First-principles data

1. FeMo4S8 (P3m1): GGA-PBEsol density ρ 5.30 g cm⁻³, decomposition energy ΔE<sub>d</sub> (compound minus competing phases) 51 meV per atom, N(E<sub>F</sub>) 0.05 per eV per atom
2. monoclinic Cu<sub>2</sub>Al<sub>2</sub>O<sub>5</sub> (C2/c): r²SCAN density ρ 4.92 g cm⁻³, decomposition energy ΔE<sub>d</sub> (compound minus competing phases) 115 meV per atom, cohesive energy (E<sub>coh</sub>) 5.31 eV per atom